DFT results

LAK on r²SCAN geometries predicts that an O atom (bonded to 3 In and 1 Zn; 3.03 Å from the defect) at an O vacancy (charge +2; the missing O was bonded to 1 In, 1 Ga and 2 Zn; nearest metals Zn at 2.2 Å, Zn at 2.4 Å, In at 2.4 Å, Ga at 3.0 Å and In at 3.6 Å) in amorphous InGaZnO4 (remark: such values missed their lab check; a learned potential made the glass; includes a lasting rearrangement of the glass; the sign means little, as η is near 1) has a C_Q (e²qQ/h) of ¹⁷O of -1.15 MHz.

LAK on r²SCAN geometries gives an O atom (bonded to 2 In, 1 Ga and 1 Zn; 3.45 Å from the defect) at interstitial H (charge -1; as H on metal; nearest metals Zn at 1.6 Å, Zn at 1.7 Å, Ga at 3.1 Å, In at 3.3 Å and In at 3.3 Å) in amorphous 3:1:2 indium-gallium-zinc oxide (remark: such values missed their lab check; a learned potential made the glass; usually not the lowest form at this charge) a C_Q (e²qQ/h) of ¹⁷O of 1.87 MHz.

HSE06 on r²SCAN geometries gives an O atom (bonded to 3 In and 1 Zn; 2.68 Å from the defect) at an O vacancy holding one H (charge -1; as H on metal; the missing O was bonded to 3 In and 1 Zn; nearest metals In at 1.8 Å, In at 2.0 Å, Zn at 2.1 Å, In at 3.2 Å and In at 3.4 Å) in a-InZnO (In:Zn = 2:1) (remark: such values missed their lab check; a learned potential made the glass; it may ionize in a larger cell; metals trap two of the electrons, and in HSE06 such forms are almost never as stable as charge +1; includes a lasting rearrangement of the glass) a C_Q (e²qQ/h) of ¹⁷O of -1.42 MHz.

LAK on r²SCAN geometries predicts that an O atom (bonded to 2 Ga and 1 Zn at 1.83 to 2.05 Å) (the higher in coupling of 2 such) in a-GaZnO (Ga:Zn = 1:1) (quenched, defect-free, sample ID 1) (remark: such values missed their lab check; a learned potential made the glass) has a C_Q (e²qQ/h) of ¹⁷O of 5.70 MHz.

HSE06 on r²SCAN geometries gives an O atom (bonded to 3 Ga; 2.48 Å from the defect) at an O vacancy (charge +2; the missing O was bonded to 3 Ga; nearest metals Ga at 2.3 Å, Ga at 2.4 Å, Ga at 2.7 Å, Ga at 3.0 Å and Ga at 3.3 Å) in amorphous Ga2O3 (remark: such values missed their lab check; a learned potential made the glass) a C_Q (e²qQ/h) of ¹⁷O of 5.66 MHz.

r²SCAN gives an O atom (bonded to 2 In and 2 Zn; 3.87 Å from the defect) at an O vacancy holding two H (charge 0; as two H on metals; the missing O was bonded to 1 In and 3 Zn; nearest metals Zn at 1.9 Å, Zn at 2.1 Å, Zn at 2.2 Å, In at 2.3 Å and Zn at 3.0 Å) in a-InZnO (In:Zn = 1:3) (remark: such values missed their lab check; a learned potential made the glass) a C_Q (e²qQ/h) of ¹⁷O of 3.47 MHz and an asymmetry parameter of the nuclear quadrupole interaction of 0.17.

LAK on r²SCAN geometries predicts that an O atom (bonded to 3 In and 1 Zn; 2.50 Å from the defect) at an O vacancy holding one H (charge +1; as H on metal; the missing O was bonded to 2 In, 1 Ga and 1 Zn; nearest metals Ga at 1.8 Å, In at 2.1 Å, Zn at 2.5 Å, In at 2.5 Å and In at 3.6 Å) in amorphous 2:3:1 indium-gallium-zinc oxide (remark: such values missed their lab check; a learned potential made the glass) has a C_Q (e²qQ/h) of ¹⁷O of 2.74 MHz.

LAK on r²SCAN geometries gives an O atom (of a hydroxyl; neighbours In at 2.12 Å (which has 5 O), In at 2.18 Å (5 O); H at 0.978 Å; 0.98 Å from the defect) at an O vacancy holding two H (charge +2; as one H on metal and a hydroxyl; the missing O was bonded to 3 In and 1 Zn; nearest metals Zn at 1.9 Å, In at 2.2 Å, In at 2.2 Å, In at 2.7 Å and Zn at 3.3 Å) in a-InZnO (In:Zn = 1:1) (remark: such values missed their lab check; a learned potential made the glass; the structure isn't a minimum in HSE06; the sign means little, as η is near 1) a C_Q (e²qQ/h) of ¹⁷O of -5.88 MHz and an asymmetry parameter of the nuclear quadrupole interaction of 0.76.

LAK on r²SCAN geometries gives an O atom (bonded to 1 In and 3 Zn; to 3 Zn without the defect; 3.70 Å from the defect) at interstitial H (charge +1; as a hydroxyl; nearest metals Zn at 2.5 Å, In at 2.6 Å, In at 2.7 Å, In at 3.1 Å and Ga at 3.2 Å) in amorphous 5:1:6 indium-gallium-zinc oxide (remark: such values missed their lab check; a learned potential made the glass) a C_Q (e²qQ/h) of ¹⁷O of 1.77 MHz.

r²SCAN with semicore states predicts that an O atom (bonded to 3 In at 2.07 to 2.15 Å) in amorphous In-Ga-Zn oxide (In:Ga:Zn = 4:2:3) (defect-free, quenched sample 4) (remark: such values missed their lab check; a learned potential made the glass) has a C_Q (e²qQ/h) of ¹⁷O of 3.67 MHz.

r²SCAN predicts that an O atom (bonded to 1 In, 1 Ga and 1 Zn at 1.86 to 2.03 Å) in amorphous 1:3:2 indium-gallium-zinc oxide (quenched, defect-free, sample ID 1) (remark: such values missed their lab check; a learned potential made the glass) has a C_Q (e²qQ/h) of ¹⁷O of 5.90 MHz and an asymmetry parameter of the nuclear quadrupole interaction of 0.40.

r²SCAN predicts that an O atom (bonded to 4 In; 3.93 Å from the defect) at an O vacancy holding one H (charge -1; as H on metal; the missing O was bonded to 4 In; nearest metals In at 1.7 Å, In at 1.9 Å, In at 2.2 Å, In at 3.1 Å and In at 3.7 Å) in amorphous 10:1:1 indium-gallium-zinc oxide (remark: such values missed their lab check; a learned potential made the glass; it may ionize in a larger cell; metals trap two of the electrons, and in HSE06 such forms are almost never as stable as charge +1) has a C_Q (e²qQ/h) of ¹⁷O of 1.77 MHz and an asymmetry parameter of the nuclear quadrupole interaction of 0.52.

LAK on r²SCAN geometries predicts that an O atom (bonded to 3 In and 1 Ga; to 2 In and 1 Ga without the defect; 2.56 Å from the defect) at interstitial H (charge -1; as a hydroxyl; nearest metals Ga at 2.4 Å, In at 2.6 Å, In at 2.7 Å, In at 3.2 Å and In at 3.2 Å) in amorphous In-Ga-Zn oxide (In:Ga:Zn = 2:2:1) (remark: such values missed their lab check; a learned potential made the glass; metals trap two of the electrons, and in HSE06 such forms are almost never as stable as charge +1; includes a lasting rearrangement of the glass; the sign means little, as η is near 1) has a C_Q (e²qQ/h) of ¹⁷O of -4.68 MHz.

HSE06 on r²SCAN geometries predicts that an O atom (bonded to 1 Ga and 2 Zn; 2.64 Å from the defect) at interstitial H (charge -1; as H on metal; nearest metals Zn at 1.6 Å, Zn at 1.8 Å, Zn at 2.6 Å, Ga at 2.9 Å and Zn at 3.2 Å) in a-GaZnO (Ga:Zn = 1:5) (remark: such values missed their lab check; a learned potential made the glass; usually not the lowest form at this charge) has a C_Q (e²qQ/h) of ¹⁷O of 4.80 MHz.

LAK on r²SCAN geometries gives an O atom (bonded to 3 In; 3.74 Å from the defect) at interstitial H (charge -1; as a hydroxyl; nearest metals In at 2.4 Å, In at 2.5 Å, In at 2.6 Å, In at 2.8 Å and In at 3.1 Å) in amorphous In2O3 (remark: such values missed their lab check; a learned potential made the glass; the structure isn't a minimum in HSE06; metals trap two of the electrons, and in HSE06 such forms are almost never as stable as charge +1; includes a lasting rearrangement of the glass) a C_Q (e²qQ/h) of ¹⁷O of 3.52 MHz.

r²SCAN predicts that an O atom (bonded to 1 In, 1 Ga and 2 Zn; 2.50 Å from the defect) at an O vacancy holding two H (charge 0; as two H on metals; the missing O was bonded to 1 In and 3 Zn; nearest metals Zn at 1.8 Å, In at 2.1 Å, Zn at 2.1 Å, Zn at 2.6 Å and Zn at 3.5 Å) in amorphous 1:1:2 indium-gallium-zinc oxide (remark: such values missed their lab check; a learned potential made the glass) has a C_Q (e²qQ/h) of ¹⁷O of 4.28 MHz and an asymmetry parameter of the nuclear quadrupole interaction of 0.29.

HSE06 on r²SCAN geometries predicts that an O atom (bonded to 3 In and 1 Ga; 3.77 Å from the defect) at an O vacancy holding two H (charge +2; as one H on metal and a hydroxyl; the missing O was bonded to 3 In and 1 Ga; nearest metals Ga at 1.8 Å, In at 2.3 Å, In at 2.5 Å, In at 2.5 Å and Ga at 3.6 Å) in amorphous 2:1:2 indium-gallium-zinc oxide (remark: such values missed their lab check; a learned potential made the glass; the sign means little, as η is near 1) has a C_Q (e²qQ/h) of ¹⁷O of -2.58 MHz.

LAK on r²SCAN geometries predicts that an O atom (bonded to 3 Ga at 1.83 to 1.91 Å) in amorphous Ga-Zn oxide (Ga:Zn = 5:1) (defect-free, quenched sample 2) (remark: such values missed their lab check; a learned potential made the glass) has a C_Q (e²qQ/h) of ¹⁷O of 5.31 MHz.

r²SCAN predicts that an O atom (bonded to 2 Ga and 2 Zn at 1.96 to 2.13 Å) in a-GaZnO (Ga:Zn = 2:1) (quenched, defect-free, sample ID 2) (remark: such values missed their lab check; a learned potential made the glass) has a C_Q (e²qQ/h) of ¹⁷O of -2.93 MHz and an asymmetry parameter of the nuclear quadrupole interaction of 0.25.

HSE06 on r²SCAN geometries predicts that an O atom (neighbours Ga at 1.90 Å (which has 4 O), In at 2.15 Å (5 O), In at 2.26 Å (5 O), In at 2.30 Å (6 O); 3.95 Å from the defect) at an O vacancy holding one H (charge +1; as H on metal; the missing O was bonded to 2 In, 1 Ga and 1 Zn; nearest metals In at 2.1 Å, Ga at 2.1 Å, In at 2.2 Å, Zn at 2.4 Å and Zn at 3.4 Å) in amorphous In-Ga-Zn oxide (In:Ga:Zn = 4:1:1) (remark: such values missed their lab check; a learned potential made the glass) has a C_Q (e²qQ/h) of ¹⁷O of -3.03 MHz and an asymmetry parameter of the nuclear quadrupole interaction of 0.69.

r²SCAN with semicore states gives an O atom (bonded to 3 In and 1 Zn at 2.00 to 2.16 Å) in amorphous 5:1:3 indium-gallium-zinc oxide (quenched, defect-free, sample ID 1) (remark: such values missed their lab check; a learned potential made the glass) a C_Q (e²qQ/h) of ¹⁷O of -1.33 MHz.

HSE06 on r²SCAN geometries gives an O atom (bonded to 1 In, 1 Ga and 2 Zn; 2.72 Å from the defect) at an O vacancy (charge 0; the missing O was bonded to 1 In, 1 Ga and 2 Zn; nearest metals Ga at 1.7 Å, Zn at 1.7 Å, Zn at 1.9 Å, In at 2.8 Å and Ga at 3.5 Å) in amorphous 1:3:6 indium-gallium-zinc oxide (remark: such values missed their lab check; a learned potential made the glass) a C_Q (e²qQ/h) of ¹⁷O of -2.56 MHz.

r²SCAN predicts that an O atom (bonded to 1 Ga and 3 Zn; 2.90 Å from the defect) at an O vacancy holding one H (charge +1; as H on metal; the missing O was bonded to 1 In and 3 Zn; nearest metals Zn at 1.7 Å, Zn at 1.9 Å, In at 2.2 Å, Zn at 2.5 Å and Ga at 3.6 Å) in amorphous 1:1:4 indium-gallium-zinc oxide (remark: such values missed their lab check; a learned potential made the glass) has a C_Q (e²qQ/h) of ¹⁷O of -3.22 MHz and an asymmetry parameter of the nuclear quadrupole interaction of 0.20.

r²SCAN predicts that an O atom (bonded to 3 In; 3.58 Å from the defect) at an O vacancy (charge +2; the missing O was bonded to 4 In; nearest metals In at 2.1 Å, In at 2.2 Å, In at 2.4 Å, In at 2.8 Å and In at 3.6 Å) in amorphous In-Zn oxide (In:Zn = 5:1) (remark: such values missed their lab check; a learned potential made the glass) has a C_Q (e²qQ/h) of ¹⁷O of 3.45 MHz and an asymmetry parameter of the nuclear quadrupole interaction of 0.64.